Computed values

compound & space group & case & theory & remark & substitution energy E$_{sub}$ [eV] \\
\hline
gold diantimonide & Pa$\bar{3}$ & platinum substituting for gold, 1 in 8 & DFT-PBEsol & doubtful: it includes the strain energy of another functional's geometry & -1.1 \\